First-principles data

interstitial O at the asymmetric 52.2° grain boundary (3 -4 0)/(2 -11 10) (Σ75) in fcc Rh, site ranked 3 of 164 from the most stable by a learned potential, 0.92 solute atoms per nm² by DFT (PBEsol) (remark: not checked against measurements) -> ΔE_seg (reference: solute at its most stable site in bulk Rh, negative = favourable) -1.74 eV